{"compound": "CsZnAs", "space_group": "P4/nmm", "method": "PET-OMAD-S (machine-learned potential)", "volume [Å³/atom]": 27.4}
{"compound": "Mg8Si3GeO16", "space_group": "Pm", "method": "rigid-ion Morse (force field)", "volume [Å³/atom]": 10.7}
{"compound": "Ba2CuAg3O4", "space_group": "C2/m", "method": "DFT (r2SCAN)", "volume [Å³/atom]": 18.0}
{"compound": "Hf3ZrNb2V2N8", "space_group": "P1", "method": "SOGGA", "volume [Å³/atom]": 10.6}
{"compound": "InGa7", "space_group": "I4/mmm", "method": "PET-OMat-S (machine-learned potential)", "remark": "doubtful: it relaxed to a cell whose proportions differ from the given one's by over 8%", "volume [Å³/atom]": 20.4}
{"compound": "Nb5Co5RuPt", "space_group": "Imm2", "method": "DFT (r2SCAN)", "volume [Å³/atom]": 14.5}
{"compound": "FrMnBr3", "space_group": "P63/mmc", "method": "LDA+U", "remark": "not the ground state", "volume [Å³/atom]": 30.6}
{"compound": "Mn2FeCo5Ni12", "space_group": "Pm", "method": "DFT (r2SCAN)", "volume [Å³/atom]": 11.0}
{"compound": "Sc4RhAg3", "space_group": "P4/mmm", "method": "r²SCAN+rVV10", "volume [Å³/atom]": 18.8}
{"compound": "Zn2SSe", "space_group": "Pmn2_1", "method": "PET-OMat-S (machine-learned potential)", "volume [Å³/atom]": 21.8}
{"compound": "MnCo4", "space_group": "I4/m", "method": "MEAM (force field)", "volume [Å³/atom]": 11.2}
{"compound": "Pb5CdS6", "space_group": "C2/m", "method": "MACE-MPA-0 (machine-learned potential)", "volume [Å³/atom]": 26.2}
{"compound": "Sn2SiGeO8", "space_group": "C2", "method": "MACE-MPA-0 (machine-learned potential)", "volume [Å³/atom]": 18.2}
{"compound": "RbSe", "space_group": "P-62m", "method": "hybrid DFT (HSE06)", "volume [Å³/atom]": 39.9}
{"compound": "Sr2O5I", "space_group": "C2", "method": "DFT-PBEsol", "volume [Å³/atom]": 18.1}
{"compound": "Ba6Se4S", "space_group": "C2/m", "method": "DFT (r2SCAN)", "volume [Å³/atom]": 39.2}
{"compound": "NiCu8", "space_group": "I4/mmm", "method": "DFT (r2SCAN)", "volume [Å³/atom]": 11.3}
{"compound": "Mg3Pd3Ga2", "space_group": "Cmcm", "method": "r²SCAN+rVV10", "volume [Å³/atom]": 16.8}
{"compound": "CsKS", "space_group": "Pnma", "method": "DFT (r2SCAN)", "volume [Å³/atom]": 35.1}
{"compound": "Ir2Ag3PtNi2Al8", "space_group": "Amm2", "method": "DFT-PBEsol", "volume [Å³/atom]": 14.0}
{"compound": "LaY2Ag6Al6", "space_group": "Fmmm", "method": "PET-OMat-S (machine-learned potential)", "volume [Å³/atom]": 20.8}
{"compound": "Hf2Ni2Au", "space_group": "P4/mbm", "method": "DFT (r2SCAN)", "volume [Å³/atom]": 15.7}
{"compound": "Fe3CoB4", "space_group": "Cm", "method": "DFT-PBEsol", "volume [Å³/atom]": 7.6}
{"compound": "SrMgIn3", "space_group": "I-4m2", "method": "DFT (r2SCAN)", "volume [Å³/atom]": 27.9}